Calculated properties

Crystal & Symmetry & System & Method & Remark & Minimum Li–F distance at maximum stress among atoms that are neighbors in the unstrained crystal [Å] & max. Li-F interatomic distance at max. stress (zero-strain neighbor list) [Å] \\
\hline
cubic LiF & Fm$\bar{3}$m, No. 225 & in shear on (111) along [11-2], other stresses relaxed & DFT-r2SCAN & past the first instability in r2SCAN & 1.75 & 2.35 \\